Calculated properties

Ni2Ag2CdGe (space group P-6m2); PBE; theoretical density 9.262 g/cm^3; nearest-neighbor distance averaged over all atoms 2.612 angstrom; unit-cell parameter a 4.410 angstrom; c 5.517 angstrom; average Ag-site bond length (14 nearest neighbors) 2.876 angstrom
rhombohedral Ni<sub>2</sub>Cu<sub>3</sub> (space group #166); PBEsol; theoretical density 9.379 g/cm^3; nearest-neighbor distance averaged over all atoms 2.467 angstrom; unit-cell parameter a 2.485 angstrom; c 30.60 angstrom; average Ni-site bond length (12 nearest neighbors) 2.474 angstrom
rhombohedral Sn<sub>2</sub>C<sub>3</sub> (space group #160); r2SCAN+rVV10; theoretical density 6.420 g/cm^3; nearest-neighbor distance averaged over all atoms 1.888 angstrom; unit-cell parameter a 3.117 angstrom; c 50.42 angstrom; mean radius of the first coordination shell around the tin site 2.223 angstrom
rhombohedral MnFeCo<sub>3</sub>Pt<sub>3</sub> (space group #166); PBEsol; theoretical density 14.21 g/cm^3; nearest-neighbor distance averaged over all atoms 2.610 angstrom; unit-cell parameter a 5.270 angstrom; c 12.72 angstrom; average Pt-site bond length (12 nearest neighbors) 2.623 angstrom
cubic TiNi<sub>2</sub>Zn (space group #225); r²SCAN; theoretical density 7.786 g/cm^3; nearest-neighbor distance averaged over all atoms 2.518 angstrom; unit-cell parameter a 5.816 angstrom; average Zn-site bond length (8 nearest neighbors) 2.518 angstrom
tetragonal Ga<sub>6</sub>InAlN<sub>8</sub> (space group #111); PBEsol; theoretical density 5.958 g/cm^3; nearest-neighbor distance averaged over all atoms 1.944 angstrom; unit-cell parameter a 4.544 angstrom; c 9.071 angstrom; average Ga-site bond length (4 nearest neighbors) 1.956 angstrom
orthorhombic RuAl<sub>5</sub> (space group #38); PBEsol; theoretical density 4.355 g/cm^3; nearest-neighbor distance averaged over all atoms 2.649 angstrom; unit-cell parameter a 4.377 angstrom; b 2.970 angstrom; c 13.84 angstrom; average Ru-site bond length (12 nearest neighbors) 2.730 angstrom
orthorhombic HgMg<sub>3</sub>S<sub>2</sub>Se<sub>2</sub> (space group #25); r²SCAN; theoretical density 4.090 g/cm^3; nearest-neighbor distance averaged over all atoms 2.503 angstrom; unit-cell parameter a 4.157 angstrom; b 4.167 angstrom; c 11.62 angstrom; average Mg-site bond length (4 nearest neighbors) 2.513 angstrom
hexagonal MoCoSi (space group #189); PBE; theoretical density 7.979 g/cm^3; nearest-neighbor distance averaged over all atoms 2.379 angstrom; unit-cell parameter a 6.031 angstrom; c 3.626 angstrom; average Si-site bond length (9 nearest neighbors) 2.454 angstrom
AgInO2 (space group P4/mmm); PBE; theoretical density 4.376 g/cm^3; nearest-neighbor distance averaged over all atoms 2.215 angstrom; unit-cell parameter a 4.430 angstrom; average Ag-site bond length (4 nearest neighbors) 2.215 angstrom
cubic CoFe (space group #227); PBE; theoretical density 8.363 g/cm^3; nearest-neighbor distance averaged over all atoms 2.526 angstrom; unit-cell parameter a 7.144 angstrom [experimental value: CoFe (phase not stated): density = 8.3 g/cm³ (Permendur, nominal 50% Co)]
cubic tin monophosphide; PBE; theoretical density 5.714 g/cm^3; nearest-neighbor distance averaged over all atoms 2.791 angstrom; unit-cell parameter a 5.583 angstrom; minimum nearest-neighbour distance for Sn 2.791 angstrom [experimental value: density = 5.86 g/cm³ (NaCl type, high-pressure phase quenched to ambient, powder X-ray diffraction), a = 5.536 Å (NaCl type, high-pressure phase quenched to ambient, powder X-ray diffraction)]
tetragonal PtAg<sub>2</sub>Ir<sub>3</sub> (space group #99); LDA; theoretical density 18.53 g/cm^3; nearest-neighbor distance averaged over all atoms 2.699 angstrom; unit-cell parameter a 2.730 angstrom; c 11.87 angstrom; mean radius of the first coordination shell around the iridium site 2.773 angstrom
trigonal AlGaP<sub>2</sub> (space group #164); PBE+D3(BJ); theoretical density 3.103 g/cm^3; nearest-neighbor distance averaged over all atoms 2.306 angstrom; unit-cell parameter a 3.852 angstrom; c 13.21 angstrom; average Ga-site bond length (3 nearest neighbors) 2.314 angstrom
tetragonal TaMoIr<sub>2</sub> (space group #123); PBEsol; theoretical density 18.21 g/cm^3; nearest-neighbor distance averaged over all atoms 2.743 angstrom; unit-cell parameter a 2.788 angstrom; c 7.760 angstrom; average Mo-site bond length (12 nearest neighbors) 2.748 angstrom
cubic zirconium(II) bromide (space group #225); PBEsol; theoretical density 5.809 g/cm^3; nearest-neighbor distance averaged over all atoms 2.856 angstrom; unit-cell parameter a 6.597 angstrom; average Br-site bond length (6 nearest neighbors) 3.004 angstrom [experimental value: ZrBr2 (phase not stated): density = 5 g/cm³]